Simulation summary

Bi4Sb2Te3S6, free-standing 2D crystal by PBEsol => mixing enthalpy ΔH_mix with respect to Bi4Sb2Te9 and Bi4Sb2S9 in the same 2D structure 31.96 meV/atom